YSc (Fd-3m, No. 227) / PBEsol, quasi-harmonic to first order / orientationally averaged linear TEC α at T = 300 K (GGA-PBEsol): 11.5 10⁻⁶/K / average αL (PBEsol, 300–1000 K): 12.7 10⁻⁶/K / GGA-PBEsol mean Grüneisen coefficient at 300 K: 1.00
Li11Cd7Sn2As8 (P-4m2, No. 115) / r2SCAN+rVV10 / net spin moment: 0.00 Bohr magnetons per atom